First-principles data

Formula, Case, Theory, Remark, Result
HF2⁻-mediated Si–Si scission of SiH(GeH3)2-SiH3 (a cluster representing SiGe) in aqueous medium, "3 extra explicit H2O, [etchant] = 1 M, associative pathway", r2SCAN-D4/SMD//B3LYP-D4, this method missed its lab check, "Gibbs free energy of the reactant complex relative to the separated reactants at 25 °C 27.4 kJ mol⁻¹; ΔG_TS1 vs. isolated reactants (Si–F bond making plus 2 H transfers, T = 25 °C) 67.5 kJ mol⁻¹; G(first intermediate, adduct) − G(separated reactants) at 25 °C 58.3 kJ mol⁻¹; Gibbs free energy of the second intermediate (bond cleaved, new group on the central atom) relative to the separated reactants at 25 °C 113.9 kJ mol⁻¹; ΔG(TS3, 2 H transfers) vs. separated reactants at 25 °C 114.0 kJ mol⁻¹; ΔG of the product complex vs. separated reactants (25 °C) -34.0 kJ mol⁻¹"
reaction RhCp(CO)2* + O* → RhCp(CO)* + CO2* on Rh(111) precovered with 5.1 O per nm², in-plane cell area 1.57 nm², r2SCAN+rVV10//rev-vdW-DF2, "the same calculation in rev-vdW-DF2 missed its lab check on clean surfaces' barriers; the barrier may be too high, as the path starts above the reactants' lowest state; the slab's lower magnetic state isn't used", E_act vs. separately adsorbed reactants 1.46 eV